DFT results

Q: What does DFT-r2SCAN give for H_O (one H on an O site) in amorphous In-Al-Zn oxide with In:Al:Zn = 3:1:2 (q = +1, H–Zn = 1.61 Å, H–Al = 1.83 Å, nearest O at 2.40 Å from H) (remark: a learned potential made the glass; this method's wavenumbers just missed their lab check)?
A: The highest hydrogen mode frequency, harmonic is 1725 1/cm and the Bader charge of H is -0.57 e.

Q: What does rev-vdW-DF2 give for NH<sub>3</sub> on Mo(321) in the presence of preadsorbed acac (1.8 ligands/nm²) (1.67 nm² cell, acac: acetylacetonate) (remark: this method missed its lab check on clean surfaces; the layer has a lower arrangement that the search missed)?
A: The adsorption energy E<sub>ads</sub> (negative = bound) is -1.16 eV.